DFT results

monoclinic Ca₅MgS₆ (010) surface (C2/m), 17.7-Å-thick slab / LDA / ionisation energy 4.61 eV
tetragonal Fe₂CoGa (P4/mmm), neutral nitrogen at an interstitial site, 32-atom supercell / HISS / net spin magnetic moment per cell 60.46 μ_B / maximum spin magnetic moment on a single atom 3.151 μ_B